formula  space group  case  functional  remark  apparent carrier density 1/(e·abs(⟨R_H⟩)) at 295 K [×10²² cm⁻³]  μ_H(295 K) per nm of mean free path [cm2/V·s]
monoclinic Li2Ta3N5  C2/m  relaxed using the r2SCAN functional, b the shortest axis and a the longest  PBEsol + Boltzmann transport with a constant mean free path  the same calculation in r2SCAN missed its lab check; so anisotropic that a polycrystal's value can lie far from the mean  1.95  1.47